Computed values

Ni substituting for one Co atom at a depth of 3.8 Å in Si-terminated CoSi₂(111) by rev-vdW-DF2 -> height h of Ni above the top atoms of the bare surface -3.77 Å, deviation of the nickel atom from the regular lattice position 0.01 Å, shortest Ni–Si distance 2.34 Å, Ni Bader charge -1.06 e, largest host-lattice atomic displacement u_max 0.05 Å
single nickel solute atom on a substitutional site 5.2 Å below the (110) surface of rhodium by rev-vdW-DF2 -> height h of Ni above the top atoms of the bare surface -5.24 Å, deviation of the nickel atom from the regular lattice position 0.02 Å, shortest Ni–Rh distance 2.62 Å, Ni Bader charge 0.18 e, largest host-lattice atomic displacement u_max 0.04 Å